Computed values

TiO2(B) (space group C2/m), -1.2% biaxial strain in the (010) plane by GFN1-xTB (tight binding) (remark: doubtful) => m$_e$* 2.43 m_e; vs experiment: unstrained TiO2 (anatase, I41/amd): electron mass = 1 m_e (approximate)
Bi$_2$Al$_4$O$_9$ (space group Pbam), ε$_{biax}$ = -1% in the (001) plane by GGA-PBEsol => m$_e$* 0.56 m_e
β-tin(IV) nitride by LAK => m$_e$* 0.12 m_e
Al3GaSb2As2 (space group Cmm2), +2.4% biaxial strain in the (001) plane by DFT-LDA => m$_e$* 0.12 m_e
ordered CdS$_{0.5}$Se$_{0.5}$ (space group Pm), uniaxially strained by -1% along [100] by GGA-PBEsol => m$_e$* 0.08 m_e
InAlO$_3$ (space group R32), uniaxially strained by +2.25% along [0001] by optB88-vdW => m$_e$* 0.25 m_e
CdF$_2$ (cadmium(II) fluoride), two-dimensional crystal, uniaxial ε = +0.8% along the shortest lattice translation by RPBE => m$_e$* 0.58 m_e
ordered SnS$_{1.8}$Se$_{0.2}$, two-dimensional crystal, ε$_{biax}$ = +1% in plane by GGA-PBEsol (remark: doubtful) => m$_e$* 0.36 m_e
Sr$_3$NCl$_3$ (space group Pm$\bar{3}$m) by PBE+D3 => m$_e$* 0.43 m_e
InGa3O6 (space group R3), -2.25% uniaxial strain along [0001] by GGA-PBEsol => m$_e$* 0.20 m_e
defect chalcopyrite zinc indium telluride, pressure: 6 GPa by DFT-LDA => m$_e$* 0.28 m_e
HfSnGe4Si2O16 (space group C2/m), +1.5% shear strain between [001] and [010] by GGA-PBEsol => m$_e$* 0.31 m_e